DFT results

[transition-state theory on ωB97M-V//r2SCAN+rVV10] amorphous SiO2 with 4.1 OH per nm², reaction O-H* + Hf(NO3)4 → O-Hf(NO3)3* + HNO3 at a full inhibitor layer of (dimethylamino)trimethylsilane (bound by SiMe3(NMe2) + H* → SiC3H9* + C2H7N; 2.8 per nm²), less one molecule per cell,, 1.45 nm² cell, gas at 10 Pa (remark: not checked against measurements; one patch of a glass that a learned potential made; the slab has a lower form; with estimated vibrations): log10(r_net / s⁻¹) per site at 150 °C, competing reactions neglected = 1.5, log10(r_net / s⁻¹) per site at 250 °C, competing reactions neglected = 1.7, log10(r_net / s⁻¹) per site at 350 °C, competing reactions neglected = 1.7